Calculated properties

Within optB88-vdW//rev-vdW-DF2, scission of Al(CH3)I* into Al(CH3)* and I* on γ-TiAl(110) terminated by Al (remark: the same calculation in rev-vdW-DF2 missed its lab check) is found to have a reaction barrier measured from the adsorbed reactant of 0.01 eV.
Within r2SCAN+rVV10//rev-vdW-DF2, SiH2F2* dissociation to SiH2F* + F* at the (211) surface of iridium (remark: the same calculation in rev-vdW-DF2 missed its lab check; it probably has a faster way to split) is found to have a reaction barrier measured from the adsorbed reactant of 0.55 eV and an ETS − E(gas-phase reactant) of 0.10 eV.
CHCHC(O)CHCHC* dissociation to CCHCHC(O)CHC* + H* at the (110) surface of molybdenum was studied in r2SCAN+rVV10//rev-vdW-DF2 (remark: the same calculation in rev-vdW-DF2 missed its lab check), where its reaction barrier measured from the adsorbed reactant equals 0.76 eV.
Within RPBE//rev-vdW-DF2, SiH3SiH2SiH2* → SiH2SiH2* + SiH3* on Si-terminated tetragonal WSi2(112) is found to have a reaction barrier measured from the adsorbed reactant of 0.81 eV.